Crystal	Space group	Case	Functional	Result
MgZrS2	P63/mmc	on the lattice of MgZrSe2	hybrid DFT (HSE06)	theoretical E_g 0.7 eV
C15H15N3O2	P-1	4 GPa	vdW-DF-C09	electron effective mass m* 1.81 m₀